DFT results

Formula	Space group	System	Functional	Remark	Result
N6 Ti1 Zr5	P3̄m1, trigonal	-	PBEsol+DMFT	-	largest paramagnetic-state d-shell local moment at long times 0.107 μ_B; maximum instantaneous local moment of a d shell 1.405 μ_B; m*/m_band 1.049
Ni1 O1	R3̄m, rhombohedral	uniaxially strained by -3% along [11̄00], zero transverse strain	PBEsol+DMFT	-	largest paramagnetic-state d-shell local moment at long times 1.871 μ_B; maximum instantaneous local moment of a d shell 1.903 μ_B
half-Heusler NbRuSb	F-43m	-3.6% biaxial strain in the (001) plane	PBEsol+DMFT	-	largest paramagnetic-state d-shell local moment at long times 0.000 μ_B; maximum instantaneous local moment of a d shell 1.697 μ_B
Ir3 Mn1	P4/mmm, tetragonal	under biaxial strain of +2.25% in the (110) plane	PBEsol+DMFT	not the ground state	largest paramagnetic-state d-shell local moment at long times 2.002 μ_B; maximum instantaneous local moment of a d shell 2.760 μ_B
Cu2 Ga3 Ni1 Zr3	P6̄2m, hexagonal	-	PBEsol+DMFT	-	largest paramagnetic-state d-shell local moment at long times 0.010 μ_B; maximum instantaneous local moment of a d shell 1.010 μ_B; m*/m_band 1.017
Ga1 Ni1 Sn1	F4̄3m, cubic	-	PBEsol+DMFT	-	largest paramagnetic-state d-shell local moment at long times 0.023 μ_B; maximum instantaneous local moment of a d shell 0.953 μ_B; m*/m_band 1.084
InFeF6	P-1	-0.5% uniaxial strain along [11-20]	PBEsol+DMFT	-	largest paramagnetic-state d-shell local moment at long times 4.805 μ_B; maximum instantaneous local moment of a d shell 4.823 μ_B
Cd2 Mn6 V3 Zn1	Cmmm, orthorhombic	-	PBEsol+DMFT	-	largest paramagnetic-state d-shell local moment at long times 2.816 μ_B; maximum instantaneous local moment of a d shell 3.209 μ_B